Simulation summary

We ran harmonic transition-state theory on rev-vdW-DF2 on the elementary step Mo(N(CH3)2)4* → Mo(CH3NCH2)(N(CH3)2)3* + H* on a CH3-precovered (5.4 nm⁻²) Mo(321) slab (in-plane cell area 1.67 nm²) (remark: this method missed its lab check on clean surfaces' barriers; the layer rearranges into a higher form than its reference, and a lower one may exist; the search may have missed a lower arrangement of the layer; may be too fast, as any rise to the separated fragments isn't counted) and found that its decadic logarithm of the forward rate coefficient in s⁻¹ at 200 °C is 8.4, its decadic logarithm of the forward rate coefficient in s⁻¹ at 300 °C is 9.3, its decadic logarithm of the forward rate coefficient in s⁻¹ at 400 °C is 10.0 and its log10 of the reactive sticking coefficient at 300 °C, neglecting site blocking by the layer is 0.0. We ran r²SCAN on an In atom (with a share of the trapped electrons; neighbours O at 2.08, 2.13 and 2.18 Å; nearest metal In at 2.92 Å; 1.67 Å from the defect) at an O vacancy (charge 0; the missing O was bonded to 4 In; nearest metals In at 1.7 Å, In at 2.1 Å, In at 2.1 Å, In at 2.3 Å and Ga at 3.3 Å) in a-InGaZnO (In:Ga:Zn = 3:2:1) (remark: a learned potential made the glass) and found that its additional s electron count in the atom's sphere compared with its defect-free value is 0.16. When a complex of Cu replacing Ga and an interstitial Li atom in ZB GaAs (lowest-energy configuration for each charge state) is calculated with DD-r2SCAN, the E(0/1-) - E_VBM is 0.21 eV, the pressure coefficient of ε(0/-1) − EV is 0 meV/GPa and the ∂(E_CBM − ε(0/-1))/∂P is 114 meV/GPa. When thermal ALD of nickel on a Ni(111) surface from Ni(tmeda)Cl2 (tmeda = N,N,N',N'-tetramethylethylenediamine) followed by SiH4 (doses: 10 Pa for 2 s then 100 Pa for 10 s, with 5 s purges, tmeda: tetramethylethylenediamine) is calculated with a mean-field microkinetic model on rev-vdW-DF2 (worse than guessing on published processes) (remark: this model missed its lab check; the model has no sink for the precursor's carbon, so any that stays limits growth; some by-products' volatility is assumed; no growth of Ni, with solid Si favoured; that may be false, as this functional puts deposition too far uphill; a gap in growth may be false, as a full layer can jam in the model), the net Ni growth per cycle at 300 °C is 0.00 atoms/nm². When Os replacing Ti in rutile (TiO2) (q = +2, S = 1, near-C2h point group) is calculated with DD-PBE0 on HSE06 geometries, the net unpaired spin on all oxygen atoms combined is 0.63 electrons, the net unpaired spin on all osmium atoms combined is 1.26 electrons and the net unpaired spin on all titanium atoms combined is 0.11 electrons. We ran r2SCAN+rVV10 on CF2 adsorbed on TiN(111) with F occupying all sites of the next N layer (1.08 intact molecules per nm²) (remark: not checked against measurements; an idealized termination; a bond of the surface opens) and found that its adsorption energy E_ads (negative = exothermic) is -0.33 eV. When a Hf atom (bonded to 6 O at 1.97 to 2.19 Å; 2.4 Å from the defect's centre; 1.2 Å into the monoclinic HfO2 from the interface) at an O vacancy (charge +2; 0.8 Å into the monoclinic HfO2 from the interface) in a stack of monoclinic HfO2(001) on amorphous SiO2 is calculated with PBEsol ΔSCF on HSE06 geometries (remark: atoms' shifts narrowly missed their lab check; one small model of the interface; the frozen core made Hf's shifts 21% too large in test molecules), the defect-induced shift in the Hf 4f binding energy of the same atom is 0.86 eV, the initial-state contribution to the Hf 4f core-level shift relative to the same atom without the defect is 0.94 eV and the Hf 4f chemical shift due to final-state effects, relative to the same atom in the defect-free system is -0.08 eV. We ran one-shot HSE06 on r2SCAN+rVV10 orbitals and geometries on a free-standing (111) slab of nonpolar orthorhombic (Pbcn) HfO2 with 5 cation layers (indices based on a 4.9 × 5.7 × 5.2 Å unit cell, -1.5% in-plane biaxial strain, no adsorbates) (remark: not checked against measurements; it may have no barrier to the lower form; only metastable; the k-mesh can miss a band edge) and found that its electron affinity χ referenced to the bulk CBM on the side with the higher vacuum level is 1.79 eV and its depth of the bulk conduction band minimum below vacuum on the lower-vacuum-level side is 1.65 eV. We ran B2GP-PLYP-D3(BJ)//ωB97X-D3(BJ) on gaseous NiCl2(tmeda)⁺ (quartet, cation of: dichloro(tetramethylethylenediamine)nickel) (remark: a ground state's spin is unsure) and found that its ΔE_elec (doublet − quartet) is 0.42 eV. We ran ωB97X-D3(BJ) on the gas-phase ligand exchange Ru(dmpd)2 + AlCl3 → Ru(dmpd)Cl + Al(dmpd)Cl2 (dmpd: 2,4-dimethylpentadienyl) and found that its length of the new aluminum–carbon bond in the second reaction product is 1.99 Å, its second-product Mayer bond order for the newly created Al–C bond is 1.73 and its charge on the aluminum centre in the second product by Hirshfeld partitioning is 0.40 e. We ran LAK on r2SCAN geometries on an O atom (bonded to 4 Zn; 2.93 Å from the defect) at an O vacancy holding two H (charge 0; as two H on metals; the missing O was bonded to 2 In and 2 Zn; nearest metals Zn at 1.9 Å, In at 2.2 Å, In at 2.5 Å, Zn at 2.7 Å and Zn at 3.6 Å) in amorphous indium-zinc oxide (1:5 In:Zn) (remark: such values missed their lab check; a learned potential made the glass) and found that its ¹⁷O quadrupole coupling constant (C_Q) is -1.64 MHz. When a bilayer of GaSe-type GaInS2 (S-In-Ga-S from the bottom) on PtSe2 in AbC AccA stacking (atomic planes listed from the bottom, A/B/C for anions, layers strained to share one in-plane unit cell) is calculated with rev-vdW-DF2 with spin-orbit coupling (remark: not checked against measurements), the highest valence-band energy minus the top-side vacuum energy, at 0.28 of the way from the Γ point to the K point is -5.270 eV, the VBM weight on layer 1 from the bottom is 84 %, the VBM weight on layer 2 from the bottom is 16 %, the E_CBM(Γ) − E_vac (top side) is -4.373 eV, the fraction of the CBM state localized on layer 1 from the bottom is 8 % and the fraction of the CBM state localized on layer 2 from the bottom is 92 %.